DFT results

| Compound | Space group | Method | Result |
|---|---|---|---|
| Ba2LaNbO6 | C2/m | SCAN | calculated E_g 3.5 eV |
| Tl2LiFeF6 | P-3m1 | PBE+U | mean atomic volume 16 A^3/atom |